AlN (aluminum nitride), carbon interstitial defect (C_i), in its lowest form at each charge by DD-r2SCAN (remark: the spin is unsure; not checked against measurements) → lowest principal value of the force dipole tensor at defect charge q = 0 (positive when it dilates the crystal) 15.0 eV, P2 (q = 0), elastic dipole tensor eigenvalue with P1 ≤ P2 ≤ P3 (positive for expansion) 15.5 eV, elastic dipole tensor, max. principal value (q = 0, > 0 for expansion) 23.4 eV
non-crystalline Ga-Zn oxide of metal composition Ga:Zn = 1:5, O atom (bonded to 1 Ga and 2 Zn; 3.87 Å from the defect) at interstitial H (charge -1; as a hydroxyl; nearest metals Zn at 2.2 Å, Ga at 2.3 Å, Zn at 2.5 Å, Zn at 2.6 Å and Zn at 2.7 Å) by HSE06 on r2SCAN geometries (remark: such values missed their lab check; a learned potential made the glass; metals trap two of the electrons, and in HSE06 such forms are almost never as stable as charge +1; includes a lasting rearrangement of the glass) → ¹⁷O QCC (C_Q) 4.03 MHz
Ga-site-doped GaAs (F-43m) with 8.1×10²⁰ Sn atoms per cm³ (3.7% of that sublattice), periodic array of neutral dopants, at the undoped r2SCAN lattice by r2SCAN meta-GGA (remark: the same calculation in HSE06 missed its lab check) → relative shift in the optical (conductivity) effective mass caused by the spin–orbit interaction (undoped host, rigid-band model, matched electron concentration) 0.0 %
TS of the addition channel leading to W(SiH3O)(OH)Cl2 in the gas-phase reaction of WO2Cl2 with SiH4, singlet path by ωB97X-D3(BJ) → magnitude of the imaginary vibrational frequency 1316 cm-1, W–Si bond length (additional bond between the reactants) 3.36 Å, MBO of the extra W–Si bond between the two reactants 0.25, sum of Hirshfeld charges on the atoms of the first reactant -0.04 e
bare Ge(100), with buckled dimers (p(2×2)) versus amorphous SiO2 with 4.1 OH per nm², initial uptake of BCl3 with no inhibitor, precursor at 10 Pa by transition-state theory on r2SCAN+rVV10 (no better than guessing on published processes) (remark: this method missed its lab check on sticking probabilities; first steps on ideal surfaces, not a film's selectivity; one patch of a glass that a learned potential made; the limits are for a further step that takes 1 s or no time; the slab has a lower form; this approach missed its lab check on selectivity; uptake on bare Ge may be too low) → log10(uptake rate on bare Ge / uptake rate on SiO2) at 400 °C (lower bound) -4.8, log10(uptake rate on bare Ge / uptake rate on SiO2) at 500 °C (lower bound) -5.8, log10(uptake rate on bare Ge / uptake rate on SiO2) at 600 °C (lower bound) -6.5, log₁₀ of the bare Ge to SiO2 uptake-rate ratio at 400 °C (upper limit) 0.5, log₁₀ of the bare Ge to SiO2 uptake-rate ratio at 500 °C (upper limit) 0.9, log₁₀ of the bare Ge to SiO2 uptake-rate ratio at 600 °C (upper limit) 1.2
wurtzite-type AlN substituted with magnesium on 18.8% of the cation sites and compensating nitrogen vacancies on 6.25% of the nitrogen sites, stress-free, one quasi-random Al39Mg9N45 cell by HSE06 hybrid DFT → open-circuit longitudinal sound velocity along the c axis 9.75 km/s
a-TiO2 with an OH site density of 4.1 sites/nm², reaction O-[C6H11]* + HfCl4 → O-HfCl3* + [C6H11]Cl at a full inhibitor layer of 3-hexyne (bound by hexyne + H* → C6H11*; 2.7 per nm²), less one molecule per cell,, 1.46 nm² cell, gas at 10 Pa by transition-state theory on HSE06-D3(BJ)//r2SCAN+rVV10 (remark: not checked against measurements; from a constrained structure, not a true saddle; one patch of a glass that a learned potential made; with estimated vibrations) → log10 of the first-order rate constant for reaction of the adsorbed species, in s⁻¹, at 250 °C -10.4
amorphous In-Ga-Zn oxide (In:Ga:Zn = 4:2:3), In atom (neighbours O at 2.08, 2.10, 2.11 and 2.13 Å; nearest metal Zn at 3.02 Å; 4.91 Å from the defect) at an O vacancy (charge +1; the missing O was bonded to 2 In and 2 Zn; nearest metals In at 1.9 Å, Zn at 2.2 Å, In at 2.3 Å, Zn at 2.6 Å and In at 3.4 Å) by r2SCAN meta-GGA (remark: a learned potential made the glass; this form is never the stable one in HSE06) → l = 0 component of the spin population in the atom's PAW augmentation sphere 0.001 electrons, spin-up minus spin-down p occupancy of the atom's PAW sphere 0.001 electrons, d contribution to the atomic spin moment inside the PAW sphere 0.000 electrons
ordered Hf0.5Zr0.5O2 (space group #7), oxygen divacancy (V_O–V_O), polar orthorhombic phase, Hf and Zr in alternate (001) planes, charge +2, on the O site with 2 Hf at 2.04 to 2.13 Å and 1 Zr at 2.17 Å and the O site with 2 Hf at 2.12 to 2.24 Å and 2 Zr at 2.15 to 2.26 Å, atom: Zr with 6 O at 2.04 to 2.24 Å, 2.2 Å from the defect by HSE06 ΔSCF on r2SCAN geometries (remark: such values missed their lab check, which had only other elements) → Zr 3d binding energy shift with respect to the pristine bulk -1.08 eV
gas-phase dissociative ionization e⁻ + GaMe2(hfac) → GaMe2 + hfac⁺ (rearranged) + 2 e⁻, hfac: hexafluoroacetylacetonato by B2GP-PLYP-D3(BJ)//ωB97X-D3(BJ) (remark: not checked against measurements) → Eth (thermochemical, 0 K) 15.11 eV
(2×1) reconstruction of clean Si(001), band of the bend of SiH bonded to three Si (2 modes per cell) at the reacting site after the step SiH4(g) → SiH3* + H* (at the two atoms of one dimer (bare Si and bare Si)), 2.4 nm² cell by r2SCAN+rVV10 (remark: the product may have lower forms) → intensity-weighted band centre (harmonic) 618 cm-1, vibrational wavenumber in the harmonic approximation with hydrogen exchanged for deuterium 466 cm-1
4H-SiC (space group P63mc), Fe on C's site, 4H polytype, quasi-cubic (k) C site, charge +2, 2 unpaired electrons, Fe relaxed off the site, no free-carrier scattering, 1e20 defects/cm³, averaged over directions by PBEsol (partly with r2SCAN force constants) + T-matrix and Boltzmann transport (remark: the same calculation in r2SCAN missed its lab check on dopants that give free carriers; the defect's scattering is probably a little low; leaves out scattering by the defect's spin or reorientation; may not be converged in the phonon mesh; from a small supercell, whose images affect the defect strongly; rough, as it relaxed to another structure than r2SCAN's; that move may be an artifact of one k-point; sensitive to a small gap between the defect's levels) → κ_lat at room temperature with the defect modeled as a pure force-constant perturbation 132 W/(m·K)